When SiH2(NEt2)2 adsorbed on bare Ta(110) (coverage 0.81 per nm², reacted: split into SiC8H21N2 (on Ta) and H (on Ta), 1 Si-H bond opened) is calculated with r²SCAN+rVV10 (remark: this method missed its lab check; other products may be lower), the energy change on reactive adsorption of the gas-phase molecule (negative if exothermic) is -4.12 eV.
We ran rev-vdW-DF2//r²SCAN+rVV10 on SiMe3F adsorbed on bare monoclinic HfO2(-111) (coverage 0.76 per nm², reacted: split into SiC3H9 (on O) and F (on Hf), 1 Si-F bond opened) (remark: not checked against measurements; other products may be lower) and found that its energy change on reactive adsorption of the gas-phase molecule (negative if exothermic) is -1.84 eV.
We ran r²SCAN+rVV10 on CF2 adsorbed on AlN(0001), F-terminated at θ = 3/4 with respect to top Al (coverage 1.00 per nm², reacted: split into C (on Al and N) and 2 × F (on Al), 2 C-F bonds opened) (remark: not checked against measurements; the slab has an unscreened polarization field; other products may be lower) and found that its energy change on reactive adsorption of the gas-phase molecule (negative if exothermic) is -4.98 eV.
We ran r²SCAN+rVV10 on ZrCl4 adsorbed on GaAs(110), with one OH on each top Ga and one H on each top As (coverage 0.74 per nm², reacted: split into ZrCl3 (on O) and Cl (on Ga), 1 Zr-Cl bond opened) (remark: not checked against measurements; the surface is metastable, as it has a lower form; other products may be lower) and found that its energy change on reactive adsorption of the gas-phase molecule (negative if exothermic) is -2.07 eV.